First-principles data

YGaAl3N5 (space group Imm2, No. 44), +0.5% biaxial strain in the (100) plane
functional: r2SCAN
atomic volume: 12.0 Å³/atom